Calculated properties

Mg₂OS₃Zr in #8 | LDA (remark: doubtful: the cell and its end members may not have kept one structure) | energy of mixing from Mg2ZrO4 and Mg2ZrS4 in the C2/m structure 69.99 meV/atom